Simulation summary

| formula | symmetry | functional | result |
|---|---|---|---|
| Y2PtAl3 | P63/mmc | r2SCAN | mean Bader atomic volume of yttrium 16.2 Å3; mean Bader atomic volume of platinum 34.1 Å3; mean Bader atomic volume of aluminum 16.4 Å3 |
| SrLaAgIn | F-43m | r2SCAN | mean Bader atomic volume of strontium 20.5 Å3; mean Bader atomic volume of lanthanum 27.1 Å3; mean Bader atomic volume of silver 33.8 Å3; mean Bader atomic volume of indium 40.4 Å3 |